Formula; Symmetry; System; Functional; CH3 adsorption energy (RPBE) [eV]
Dy2Pt6Ga; C2/m, No. 12; (010) facet; RPBE; 0.49